First-principles data

formula; space group; case; theory; shear stress [GPa]
monoclinic C7H13ClN2O5; P2_1/c; [001]–[010] shear strain: +2.4%; LDA; 0.109